Calculated properties

rubidium dimolybdate (Ama2) | DFT-r2SCAN | n-type DOS effective mass 15 m_0 | effective DOS Nc (T = 300 K) 1.4e+21 per cm³ | energy separation to the next conduction band 0.00 eV | hole eff. mass 13 m_0 | m*_DOS,h 9.5 m_0 | valence band effective density of states Nv at 300 K 7.3e+20 per cm³
copper tantalum oxide CuTaO₃ (R3̄) | r2SCAN+SOC | VB spin splitting 0.00 meV | coefficient α of the SOC-induced valence-band spin splitting 0.00 eV Å | spin splitting of the conduction band 0.00 meV | conduction band spin splitting parameter αc 0.00 eV Å
Y-Pd-Al compound YPd₂Al₂ (P4/nmm) | DFT-r2SCAN | bulk modulus B 115 GPa
Ba₃Rh(BO₃)₃ (R3̄) | DFT-r2SCAN | principal EFG component Vzz at the Ba site -10.6 ×10²¹ V/m² | electric field gradient asymmetry η at the barium nucleus 0.28 | absolute value of eQV_zz/h at the barium nucleus 60.7 MHz | highest-frequency Ba NQR line 30.7 MHz | principal EFG component Vzz at the B site 2.72 ×10²¹ V/m² | electric field gradient asymmetry η at the boron nucleus 0.16
InGeTe3 (R-3) | r2SCAN+rVV10 | hole eff. mass (ab plane) 0.41 m_0 | hole effective mass along the c axis 1.0 m_0
CdSiAsP (I2₁2₁2₁) | DFT-r2SCAN | n-type DOS effective mass 0.35 m_0 | effective DOS Nc (T = 300 K) 5.1e+18 per cm³ | energy separation to the next conduction band 0.31 eV | hole eff. mass 0.40 m_0 | m*_DOS,h 0.40 m_0 | valence band effective density of states Nv at 300 K 6.4e+18 per cm³
In₂PoSe₂ (I4₁md) | r2SCAN+rVV10 | electron effective mass m* 0.18 m_0
RbKLiAlF₆ (R3̄m) | DFT-r2SCAN | electron eff. mass (ab plane) 0.55 m_0 | conduction-band effective mass along c 0.54 m_0
strontium zirconium fluoride Sr₂ZrF₈ (I4̄2m) | r2SCAN+SOC | VB spin splitting 5 meV | spin splitting of the conduction band 0.00 meV
KNa(OH)2 (I4/mcm) | DFT-r2SCAN | formation energy -1.43 eV atom⁻¹
lanthanum osmium germanide LaOsGe₃ (I4mm) | DFT-r2SCAN | average interband dielectric loss factor ε″ over the 800–2500 nm band 21
zinc scandium indium telluride ZnScInTe₃ (P2₁/m) | r2SCAN+rVV10 | absolute value of eQV_zz/h at the scandium nucleus 4.85 MHz | highest-frequency Sc NQR line 1.00 MHz | principal EFG component Vzz at the In site 4.39 ×10²¹ V/m² | electric field gradient asymmetry η at the indium nucleus 0.14 | absolute value of eQV_zz/h at the indium nucleus 82.0 MHz | highest-frequency In NQR line 13.6 MHz
Y-Ru-Ga compound Y₂Ru₂Ga (Immm) | DFT-r2SCAN | bare intraband plasma frequency ħω_p 3.76 eV | lowest bare plasma energy over all polarisations 2.88 eV | lowest-energy plasmon 13.42 eV | solar absorptance αs (opaque) 42 % | fraction of daylight transmitted by a 10-nm-thick film 25 % | hyperbolic bandwidth 0.00 eV
C₁₂H₁₀CrO₃S (P2₁) | r2SCAN+rVV10 | n-type DOS effective mass 9.4 m_0 | effective DOS Nc (T = 300 K) 7.3e+20 per cm³ | energy separation to the next conduction band 0.00 eV | hole eff. mass 24 m_0 | m*_DOS,h 15 m_0 | valence band effective density of states Nv at 300 K 1.4e+21 per cm³
lithium magnesium titanium oxide Li₂MgTiO₄ (I4̄m2) | DFT-r2SCAN | r2SCAN-calculated gap in the absence of spin-orbit effects 2.31 eV
thallium nickel molybdenum oxide TlNiMo₂O₈ (P3̄m1) | r2SCAN+U | magnitude of ms(Tl) with SOC 0.20 Bohr magnetons | magnitude of ms(Ni) with SOC 1.73 Bohr magnetons
Th₅GeSe₄ (Immm) | r2SCAN+rVV10 | DOS(EF) 0.64 per eV per atom
strontium silver ruthenium oxide SrAgRu₂O₈ (C2/m) | DFT-HSE06 | computed E_gap 0.00 eV
Tb-Pd-In compound Tb₅Pd₂In₄ (Pbam) | DFT-r2SCAN | V/N 24.4 Å^3/atom
barium ruthenium fluoride Ba₂RuF₈ (C2/m) | DFT-r2SCAN | principal EFG component Vzz at the Ba site 12.2 ×10²¹ V/m² | electric field gradient asymmetry η at the barium nucleus 0.28 | absolute value of eQV_zz/h at the barium nucleus 69.6 MHz | highest-frequency Ba NQR line 35.3 MHz | principal EFG component Vzz at the Ru site 16.4 ×10²¹ V/m² | electric field gradient asymmetry η at the ruthenium nucleus 0.03
Tb-Mg-Ir compound Tb₄MgIr (F4̄3m) | DFT-r2SCAN | principal EFG component Vzz at the Mg site -0.09 ×10²¹ V/m² | electric field gradient asymmetry η at the magnesium nucleus 0.00 | absolute value of eQV_zz/h at the magnesium nucleus 0.436 MHz | highest-frequency Mg NQR line 0.131 MHz
Al2O3 (C2/m) | DFT-r2SCAN | hole effective mass along the c axis 1.1 m_0 | effective hole mass parallel to b 2.5 m_0 | effective hole mass mh along the reciprocal axis a* 26 m_0
Pd-Bi compound Pd₃Bi (Pmma) | DFT-r2SCAN | bare intraband plasma frequency ħω_p 3.52 eV | lowest bare plasma energy over all polarisations 3.06 eV | plasmonic figure of merit −ε′/ε″ at 633 nm 0.31 | solar absorptance αs (opaque) 36 % | fraction of daylight transmitted by a 10-nm-thick film 23 % | average interband dielectric loss factor ε″ over the 800–2500 nm band 52
calcium lanthanum tin oxide CaLa₂SnO (P4/mmm) | r2SCAN+rVV10 | principal EFG component Vzz at the Ca site -3.41 ×10²¹ V/m² | electric field gradient asymmetry η at the calcium nucleus 0.00 | absolute value of eQV_zz/h at the calcium nucleus 3.37 MHz | highest-frequency Ca NQR line 0.722 MHz | principal EFG component Vzz at the La site -9.61 ×10²¹ V/m² | electric field gradient asymmetry η at the lanthanum nucleus 0.35
Sr2CaCu4O8 (Cmmm) | DFT-r2SCAN | DOS(EF) 0.22 per eV per atom
Sc-Ru-Ir compound Sc₄RuIr₃ (I4/mmm) | DFT-r2SCAN | shear modulus 86.0 GPa | tensile modulus 222 GPa | Poisson's ratio 0.29 | density 10.8 g/cm³ | bulk modulus of elasticity 174 GPa | universal anisotropy index A^U 0.01
cesium yttrium iodide CsYI₄ (C2/c) | r2SCAN+rVV10 | n-type DOS effective mass 3.8 m_0 | effective DOS Nc (T = 300 K) 1.9e+20 per cm³ | energy separation to the next conduction band 0.00 eV | hole eff. mass 2.1 m_0 | m*_DOS,h 3.6 m_0 | valence band effective density of states Nv at 300 K 1.7e+20 per cm³
Ba-Sr-Ga-Al compound BaSrGa₂Al₂ (P4mm) | DFT-r2SCAN | bulk modulus B 34 GPa
BaMgAu2 (R-3m) | DFT-r2SCAN | hyperbolic bandwidth 0.00 eV | average interband dielectric loss factor ε″ over the 800–2500 nm band 24
manganese chromium telluride MnCr₄Te₈ (R3̄m) | r2SCAN+SOC | magneto-crystalline anisotropy energy density K_MCA -2.04 MJ/m³ | magnetocrystalline anisotropy (MCA) -0.87 meV per magnetic atom | μ₀M_spin 0.54 T
B2H6 (P21/c) | r2SCAN+SOC | r2SCAN band gap with spin-orbit coupling 5.78 eV
Mg-Ni-Ga compound Mg₃NiGa₃ (C2/m) | DFT-r2SCAN | DOS(EF) 0.33 per eV per atom